Computed values

At the r2SCAN+rVV10//rev-vdW-DF2 level, N2H4 on Ru(10-15) with preadsorbed ethylbenzene (1.8 molecules/nm²) (1.69 nm² cell, PhEt: ethylbenzene) (remark: the same calculation in rev-vdW-DF2 missed its lab check on clean surfaces) shows an adsorption energy (negative values indicate binding) of -1.54 eV.

According to RPBE//rev-vdW-DF2, Ir(acac)3 adsorbed on Ir(111) precovered with 3.1 C2H5 per nm² (1.61 nm² cell, acac: acetylacetonate) (remark: the same calculation in rev-vdW-DF2 missed its lab check on clean surfaces) has an adsorption energy (negative values indicate binding) of 3.05 eV and an adsorption energy relative to that on the clean surface (positive = destabilized) of 1.53 eV.